an isolated pair of neutral Cl and Mo atoms, lowest electronic state found, spin-unrestricted
functional: scalar-relativistic LDA
remark: unlike r2SCAN's
N↑ − N↓ at 0.4 Å separation: 1
N↑ − N↓ at 0.45 Å separation: 1
N↑ − N↓ at 0.5 Å separation: 1
N↑ − N↓ at 0.9 Å separation: 1
N↑ − N↓ at 1.4 Å separation: 1
N↑ − N↓ at 1.5 Å separation: 3

gaseous InCl3(thf), name: trichloro(tetrahydrofuran)indium
functional: binary-encounter-Bethe (BEB) theory on Hartree-Fock orbitals with an ωB97M-V threshold
remark: not checked against measurements
100 eV total electron ionisation (EI) cross-section: 22.8 Å²
200 eV total electron ionisation (EI) cross-section: 18.4 Å²
500 eV total electron ionisation (EI) cross-section: 11.0 Å²
1000 eV total electron ionisation (EI) cross-section: 6.72 Å²

gaseous SnCl3I, name: trichloroiodotin
functional: B2GP-PLYP-D3(BJ)//ωB97X-D3(BJ)
remark: not checked against measurements
vertical IP: 10.39 eV
adiabatic IE: 9.87 eV
electron affinity E(optimized neutral) − E(optimized anion): 2.62 eV

cubic CoAl (cobalt aluminide) (Pm3̄m), free-standing [110] nanowire (d = 0.46 nm), 6 atoms/cell, cell formula Al₃Co₃, 300 K, I ∥ wire axis
functional: RPBE on rescaled PBEsol geometries
remark: not checked against measurements; partly reconstructed from the ideal cut
ballistic conductance for a Fermi level shift of -0.2 eV: 2.07 G₀
ballistic conductance for a Fermi level shift of -0.1 eV: 2.00 G₀
ballistic conductance for a Fermi level shift of +0.1 eV: 2.28 G₀
ballistic conductance for a Fermi level shift of +0.2 eV: 1.90 G₀

compacted SiO₂ glass, one NH3 molecule, at the migration bottleneck of one glass model, inside a ring with 8 Si and 8 O members, centred 1.9 Å from the nearest atom before gas insertion, tightest contact 1.99 Å from guest H to host O
functional: r²SCAN+rVV10
remark: the glass is a bond-switching model
jump distance: 2.9 angstrom
Δr_max of the glass atoms (initial to final state of the jump): 0.3 angstrom
single-hop migration barrier from the shallower site (coarser settings): 0.88 eV
diffusion barrier of that individual hop from its more stable site, with coarser settings: 1.40 eV

C–I pair (neutral atoms, isolated), lowest electronic state found, relative to the separated-atom limit
functional: scalar-relativistic r²SCAN
remark: not checked against measurements
interatomic potential at 1.1 Å: 41.46 eV
interatomic potential at 1.2 Å: 25.05 eV
interatomic potential at 1.3 Å: 14.22 eV
interatomic potential at 1.4 Å: 7.229 eV
interatomic potential at 1.5 Å: 2.797 eV
interatomic potential at 1.6 Å: 0.052 eV

O(2×2)/Ru(0001) (θ = 0.25 ML, hcp hollow), reaction AlMe3 → AlMe2* + Me* (dissociative adsorption), slab model with a 1.01 nm² lateral cell
functional: RPBE//r²SCAN+rVV10
remark: not checked against measurements
reaction energy ΔE, separated reactants → product: -0.39 eV

rock salt AlN with B on 4.17% of the cation sites, stress-free, one quasi-random Al46B2N48 cell
functional: r2SCAN
remark: the same calculation in r2SCAN+rVV10 missed its lab check
energy relative to the wurtzite-type (B4) structure: 387.5 meV per formula unit

Al(111) slab, initially bare, with S surface coverage of 10.9 atoms per square nanometre, periodic surface cell, 0.83 nm² in area
functional: r²SCAN+rVV10
remark: a rebuilt layer, which a real surface needn't reach; this method missed its lab check on level shifts
Φ: 4.55 eV
change in surface work function compared with the surface before modification: 0.36 eV

bare Rh(111), Zr atom (bonded to 4 Cl, and to 4 Rh of the surface) of intact adsorbed ZrCl4, coverage 1.01 per nm²
functional: RPBE ΔSCF on r²SCAN+rVV10 geometries
remark: its lab check passed, but had no case like this; its calibration, in a metal, may not carry over; less sure for a transition metal in a compound
Zr 3d5/2 BE (vs. EF, one-point calibration to experiment): 180.18 eV

amorphous Ga2O3, O atom (bonded to 3 Ga; 2.40 Å from the defect) at an O vacancy (charge 0; the missing O was bonded to 4 Ga; nearest metals Ga at 1.4 Å, Ga at 2.0 Å, Ga at 2.1 Å, Ga at 2.2 Å and Ga at 3.4 Å)
functional: LAK on r²SCAN geometries
remark: such values missed their lab check; a learned potential made the glass
¹⁷O NMR quadrupolar coupling parameter C_Q: 4.50 MHz

gas-phase reaction SnMe3(NSi2H6) → SnMe3 + NSi2H6, NSi2H6: disilylamido
functional: a collision-limit estimate on CCSD(T)//PBE0-D3(BJ)
remark: not checked against measurements
upper-bound log10 k(p→∞) at 200 °C, with k in s⁻¹: -22.1
upper-bound log10 k(p→∞) at 300 °C, with k in s⁻¹: -14.8
upper-bound log10 k(p→∞) at 400 °C, with k in s⁻¹: -9.8

TiAlN2 (I41/amd), Ni on Ti's site, an ordered alloy
functional: PBEsol on r²SCAN geometries
remark: not checked against measurements
dissolution energy of Ni with elemental bulk Ni and Ti as reference states: 4.35 eV

AlMe3 adsorbed on hydroxylated wurtzite ZnO(0001), with 5.6 bridging OH per nm², 0.92 intact molecules per nm²
functional: r²SCAN+rVV10
remark: partly dissociated, with a bond stretched by over 18%; the slab has an unscreened polarization field; at best metastable, as a reacted form is lower in r2SCAN+rVV10; a bond of the surface opens
E_def(surface): 2.12 eV
adsorbate distortion energy: 3.10 eV
interaction energy of the deformed adsorbate and surface: -7.53 eV
ΔEc,nl on adsorption (nonlocal dispersion term): -0.43 eV

the aqueous cleavage of the Si-O bond of Si(OH)2F-OSiH3 (a cluster model of SiO2) by HF with H3O⁺, 3 further explicit waters, etchant at 1 mol/L, its parts already together, associative path
functional: LC-ωPBE-D3(BJ)/SMD//B3LYP-D4
remark: this method missed its lab check; the change with temperature is unreliable
base-10 logarithm of the per-bond Eyring rate in s⁻¹ at 80 °C and a pre-associated etchant concentration of 1 mol L⁻¹: 2.5

gas-phase ligand exchange SiCl4 + Al(N(CH3)2)3 → SiCl3N(CH3)2 + Al(N(CH3)2)2Cl
functional: PW6B95-D3(BJ)//ωB97X-D3(BJ)
remark: not checked against measurements
enthalpy change of the reaction at 298 K: -71.2 kJ/mol

V_O defect in the interface region of SiO₂ on Si(001), 0.2 Å into the Si from interface 2, at a site bonded to 2 Si, Fermi level at the VBM of Si, against O2 molecules
functional: r2SCAN
remark: one site in one model; not checked against measurements
defect formation energy in charge state +2: 6.60 eV
defect formation energy in charge state +1: 6.26 eV
defect formation energy in charge state 0: 4.98 eV

GaMe3 adsorbed on fluorinated α-Al2O3(0001), with 15.3 bridging F per nm², 0.73 intact molecules per nm²
functional: RPA+rSE@PBEsol//r²SCAN+rVV10
remark: not checked against measurements
adsorption energy (negative if bound): -0.33 eV

gas-phase reaction Al(N(CH3)2)(C2H5)2 → Al(N(CH3)2) + CH3CH2CH2CH3
functional: ωB97M-V//PBE0-D3(BJ)
remark: not checked against measurements
reaction enthalpy ΔrH at T = 298 K: 94.9 kJ/mol

hydrogenated a-SiCN containing 39 atom % H (Si₃₆N₂₂C₂₈H₅₄ supercell), reaction Si-N + NH3 → Si-NH2 + H-N of one molecule with one Si-N bond, single site selected for low ETS, d(Si–N) = 1.77 Å, attacked Si bonded to 3 N + 1 C, leaving N to 3 Si, ∠Si–N–Si = 118° and 122° from this bond
functional: PBE0-D3(BJ) on r²SCAN+rVV10 geometries
remark: the glass is a bond-switching model
calculated Eg (Γ point, unreacted cell without the molecule): 5.49 eV
calculated Γ-point electronic gap of the cell in the initial state (molecule in place, not yet reacted): 5.43 eV
calculated Γ-point band gap of the cell at the transition state: 5.45 eV
calculated Γ-point electronic gap of the cell in the reaction's final state: 5.62 eV

the gas-phase dissociative ionization e⁻ + GaMe(iPr) → GaMe⁺ + iPr + 2 e⁻
functional: PBE0-D3(BJ)//ωB97X-D3(BJ)
remark: not checked against measurements
0 K thermochemical threshold energy: 8.74 eV

amorphous InGaZnO₄ quenched at 3 K/ps, Zn atom (bonded to 4 O; 2.72 Å from the defect) at an O vacancy holding one H (charge -1; as H on metal; the missing O was bonded to 1 In, 1 Ga and 2 Zn; nearest metals Ga at 1.2 Å, Ga at 1.7 Å, Ga at 2.8 Å, Zn at 3.0 Å and In at 3.3 Å)
functional: r2SCAN
remark: not checked against measurements; a learned potential made the glass; it may ionize in a larger cell; metals trap two of the electrons, and in HSE06 such forms are almost never as stable as charge +1; without the cell's charged background, about 0.2 eV higher per unit of positive charge; with the core hole its sign may differ
initial-state Zn 1s core-level shift (CLS) from the mean Zn binding energy in the defect-free film: 0.36 eV
change in the atom's initial-state Zn 1s binding energy on introducing the defect: 0.14 eV

C2H2 adsorbed on Si-terminated CoSi2(111)
functional: RPBE//rev-vdW-DF2
remark: the same calculation in rev-vdW-DF2 missed its lab check on binding energies
harmonic ΔG_ads at 200 °C, 10 Pa: -0.54 eV
harmonic ΔG_ads at 300 °C, 10 Pa: -0.27 eV
harmonic ΔG_ads at 400 °C, 10 Pa: -0.01 eV

non-crystalline HfO₂ carrying 6.7 OH per nm² of surface, C atom (bonded to 3 H and C) of intact adsorbed acetic acid, surface concentration Γ = 0.84 nm⁻²
functional: HSE06 ΔSCF on r²SCAN+rVV10 geometries
remark: not checked against measurements; one small patch, and a learned potential made the glass
C 1s CLS vs. the C site with 3 H and one C as bonded neighbors in gas-phase AcOH: -0.82 eV

Si(110) surface with all other sites capped by H, band of the Si-H stretch of SiH3 bonded to Si (one mode per cell) at the reacting site before the step SiH3* → SiH* + H2(g) (at two bonded surface atoms (Si-SiH3 and Si-H)), computational cell 1.3 nm² in area
functional: PBEsol
band position (harmonic approximation): 2166 cm-1

gaseous CoMe(CO), name: carbonyl(methyl)cobalt
functional: B2GP-PLYP-D3(BJ)//ωB97X-D3(BJ)
remark: not checked against measurements; the double hybrid and the other functionals disagree
electron affinity E(optimized neutral) − E(optimized anion): 0.33 eV
anion vertical detachment energy: 0.46 eV

Ru substituting for Al at the Σ5 (210)[001] symmetric tilt grain boundary in L1_2-Al₃Sc, X_Al substitutional at the GB, distance to GB plane 1.9 Å, one X atom per 1.12 nm²
functional: r2SCAN
remark: not checked against measurements
segregation energy relative to a substitutional site in bulk Al₃Sc (negative = favorable segregation): -0.95 eV

indium gallium oxide (amorphous, 2 In per 1 Ga), O atom (bonded to 1 In and 2 Ga; 2.76 Å from the defect) at an O vacancy holding one H (charge -1; as H on metal; the missing O was bonded to 2 In and 1 Ga; nearest metals In at 1.8 Å, In at 2.2 Å, Ga at 2.9 Å, Ga at 3.2 Å and Ga at 3.2 Å)
functional: r2SCAN
remark: not checked against measurements; a learned potential made the glass; it may ionize in a larger cell; metals trap two of the electrons, and in HSE06 such forms are almost never as stable as charge +1; without the cell's charged background, about 0.2 eV higher per unit of positive charge; with the core hole its sign may differ
initial-state O 1s core-level shift (CLS) from the mean O binding energy in the defect-free film: 0.13 eV
change in the atom's initial-state O 1s binding energy on introducing the defect: -0.13 eV

an O vacancy near the interface of Al2O3 on 4H-SiC(0001), 3.4 Å into the amorphous Al2O3 from interface 1, the Si face, (0001), of 4H-SiC against Al2O3, at a site bonded to 3 Al
functional: HSE06
remark: one site in one model; a metastable level; includes a wider rearrangement of the stack; not converged with the cell's size; this method missed its lab check; includes rebonding
E_opt(+1 → 0) above EV of 4H-SiC: 3.11 eV
Franck-Condon relaxation energy in charge state 0 after the vertical transition from +1: 2.02 eV
mass-weighted atomic displacement on charge capture or emission, ΔQ (+1/0): 15.5 amu^½ Å

N in an interstitial site of the (112) symmetric tilt grain boundary about [11̄0] in θ-CuAl₂, ground-state solute position, one solute per 0.83 nm² of boundary
functional: r2SCAN
solute-to-nearest-Al distance for the N solute: 1.84 angstrom
QTAIM charge of the N solute: -2.56 e
N solute Voronoi volume: 10.5 Å³

bare Mo(110), reaction Mo(CO)6 → Mo(CO)5* + CO* at a full inhibitor layer of butylphosphonic acid (bound by BuPO3H2 → PC4H10O3* + ½ H2; 5.9 per nm²), less one molecule per cell,, 1.54 nm² cell, gas at 10 Pa
functional: transition-state theory on optB88-vdW//r²SCAN+rVV10
remark: not checked against measurements; from a constrained structure, not a true saddle; the reference layer relaxed to a lower form; with estimated vibrations
base-10 logarithm of the unimolecular rate constant from the adsorbed state in s⁻¹ at 250 °C: -60.1

amorphous indium gallium zinc oxide with an atomic ratio of In:Ga:Zn = 2:1:1, Zn atom (neighbours O at 1.91, 1.93 and 1.99 Å; H at 1.66 Å; nearest metal Zn at 2.74 Å; 1.66 Å from the defect) at an O vacancy holding one H (charge -1; as H on metal; the missing O was bonded to 2 In and 2 Zn; nearest metals Zn at 1.5 Å, Zn at 2.1 Å, In at 2.5 Å, In at 2.5 Å and In at 2.9 Å)
functional: HSE06 on r²SCAN geometries
remark: such values missed their lab check; a learned potential made the glass; it may ionize in a larger cell; metals trap two of the electrons, and in HSE06 such forms are almost never as stable as charge +1; includes a lasting rearrangement of the glass; the sign means little, as η is near 1
zinc-67 quadrupolar coupling C_Q: 6.7 MHz
electric field gradient asymmetry parameter: 0.91